Computed values

compound & case & method & remark & lowest segregation energy, referenced to a substitutional site in bulk Cu (negative values favour segregation) [eV] \\
\hline
Cu (fcc) sigma-3 (111)[1-10] symmetric tilt grain boundary containing W & Γ = 1/0.66 atoms/nm² & RPBE & the same calculation in r2SCAN missed its lab check & -0.04 \\